{"formula": "Mo2Na8N4S3O", "sg": "#1", "xc": "HSE06", "formation energy [eV/atom]": -0.8}